First-principles data

crystal; symmetry; case; method; remark; isotropic ¹¹B hyperfine coupling a [MHz]; axial ¹¹B hyperfine coupling b (A∥ = a + 2b) [MHz]
boron nitride; F-43m; C_{B}, charge 0, spin 1/2, about C3v symmetry, nucleus: B with 4 N at 1.55 to 1.60 Å, 2.56 Å from the atom with the most spin, mean of 6 alike; DFT-HSE06; "this charge is never the stable one; in a test radical the isotropic part was over 25% off the all-electron value"; 4.51; 1.13
diamond cubic Si; Fd-3m; B on Si's site next to interstitial Fe, charge +1, spin 2, about Cs symmetry, nucleus: B with 4 Si at 2.10 to 2.17 Å and 1 Fe at 2.17 Å, part of the defect, 2.17 Å from the atom with the most spin; DFT-HSE06; in a test radical the isotropic part was over 25% off the all-electron value; -4.57; 0.69